When a neutral vacant zinc site in tetragonal AgPt3Zn2 (P4/mmm) (24-atom cell, from the pure elements) is calculated with PET-OMat-S (machine-learned potential), the formation enthalpy is 2.2 eV.
We ran HSE06 on a substitutional yttrium impurity at the hafnium site in hexagonal Cr3Hf2Si (P63/mmc) (25% Y) and found that its average DOS within approximately ±0.4 eV of the Fermi level is 0.675 states/eV per atom.
We ran HSE06 on the (010) surface of Ag2SbTe2Se (Cmc21) (10.8 Å film) (remark: doubtful: it includes the strain energy of another functional's geometry) and found that its surface formation energy is 0.0 J m-2.
We ran HSE06 on a substitutional cadmium impurity at the gold site (site 2 of 2) in orthorhombic Au4S3Tl2 (Pmmn) (1 in 16) (remark: doubtful: it includes the strain energy of another functional's geometry) and found that its substitutional energy is 0.7 eV.
When orthorhombic Co2NbP2Ta (Pmn21) is calculated with PBEsol, the ΔHf is -1.0 eV per atom.
We ran r2SCAN on an ultrathin sheet of F3OW and found that its lattice parameter a is 5.508 Å, its unit-cell parameter b is 5.542 Å and its thickness between the outermost atoms is 3.640 Å.
We ran r²SCAN+SOC on the (10-10) surface of Rb2NaP (P63/mmc) (9.1 Å film) and found that its electron affinity χ is 2.0 eV.
We ran HSE06 on TaMo3 (Fm-3m) and found that its average DOS within approximately ±0.2 eV of the Fermi level is 0.406 states/eV per atom and its average vF is 8.339 10⁵ m/s.
We ran r2SCAN on a substitutional iodine impurity at the selenium site in rhombohedral F2La2OSe (R-3m) (1 in 6) and found that its lattice parameter a is 4.162 Å, its cell length c is 45.32 Å, its mean distance between the dopant and its 13 nearest neighbours is 3.407 Å and its per-atom volume change ΔV/V0 is 1.955 %.
We ran LDA on a neutral N-on-C antisite in a sheet of CoC4N2H4Cl2 (26-atom cell) (remark: doubtful: the moment doesn't fit the electron count, so bands are partly filled on this k-mesh) and found that its total magnetization of the cell is 5.802 Bohr magnetons and its maximum spin magnetic moment on a single atom is 2.436 Bohr magnetons.
When orthorhombic Al4AsInP4 (Imm2) is calculated with PET-OMat-S (machine-learned potential), the ΔHf is -0.5 eV per atom.
When the (001) surface of Ca2NbN3 (C2/c) (5.3 Å film) is calculated with LDA (remark: doubtful: it includes the strain energy of another functional's geometry), the surface formation energy is 1.6 J m-2.